Na2Ba6PN [P-3m1]; DFT (PBEsol); DOS near EF (about ±0.4 eV) 0.973 states/eV per atom; ΔH_mix relative to NaBa3N (P63/mmc) and NaBa3P (P63/mmc) 26.26 meV/atom
GaTi4Ge7 [C2, #5], neutral Ti vacancy (next to 10 Ge), 48-atom simulation cell; r2SCAN+SOC; DOS near EF (about ±0.4 eV) 0.327 states/eV per atom
AgCuTl2Cl6 [I4/mmm], Ge substituting for Tl, 1 in 8; r2SCAN meta-GGA; DOS near EF (about ±0.4 eV) 0.240 states/eV per atom
Sc4Mg5Ca [P4/mmm, #123]; HSE12s; DOS near EF (about ±0.4 eV) 0.771 states/eV per atom
In2Ag2MgBa [P-3m1, #164], Pb-for-In substitution, 25% Pb-doped; r2SCAN meta-GGA; DOS near EF (about ±0.4 eV) 0.448 states/eV per atom
W3NbS7Se [P3m1, #156]; r2SCAN+D3(BJ); DOS near EF (about ±0.4 eV) 0.204 states/eV per atom
Mg2HfGa5 [C2/m], Sn substituting for Ga (next to 8 Ga and 4 Hf), 1 in 20; HSE06 hybrid DFT; DOS near EF (about ±0.4 eV) 0.322 states/eV per atom
CuAuPdY3Mg3 [P3, #143], neutral Y-on-Mg antisite, 27-atom simulation cell; r2SCAN+SOC; DOS near EF (about ±0.4 eV) 0.724 states/eV per atom